Computed values

Compound	Symmetry	Theory	Result
hexagonal BiNa2K4P	#187	HSE06	computed least direct gap 0.49 eV; computed band gap with spin-orbit coupling 0.00 eV
tetragonal Al3RuCo2	#123	r2SCAN	states at the Fermi level per eV per atom of its element (Co 3d) 0.31; states at the Fermi level per eV per atom of its element (Ru 4d) 0.63; states at the Fermi level per eV per atom of its element (Al 3p) 0.11